First-principles data

We ran HSE06 on r²SCAN geometries on an In atom (bonded to 5 O; to 6 O without the defect; 2.33 Å from the defect) at an O vacancy (charge +2; the missing O was bonded to 3 In; nearest metals In at 2.1 Å, In at 2.3 Å, In at 2.4 Å, In at 3.0 Å and In at 3.2 Å) in amorphous 5:1:6 indium-gallium-zinc oxide (remark: such values missed their lab check, which had only other elements; a learned potential made the glass) and found that its quadrupole coupling C_Q of ¹¹⁵In is -260 MHz.

We ran HSE06 on r²SCAN geometries on an O atom (bonded to 3 Ga; 3.15 Å from the defect) at an O vacancy holding two H (charge +2; as one H on metal and a hydroxyl; the missing O was bonded to 3 Ga; nearest metals Ga at 2.0 Å, Ga at 2.1 Å, Ga at 2.3 Å, Ga at 2.8 Å and Ga at 3.1 Å) in amorphous In-Ga mixed oxide with a molar In-to-Ga ratio of 1:2 (remark: such values missed their lab check; a learned potential made the glass) and found that its quadrupole coupling C_Q of ¹⁷O is 5.69 MHz.